Computed values

With PBE, we obtain for a PdP2(001) slab (space group No. 15) (t_film = 12.4 Å) (remark: doubtful: it includes the strain energy of another functional's geometry) a specific surface energy of 1.4 J/m^2.

Calculations on a FeB-type YNi(010) slab (t_film = 4.1 Å) with r²SCAN (remark: doubtful: it includes the strain energy of another functional's geometry) yield a specific surface energy of 1.3 J/m^2.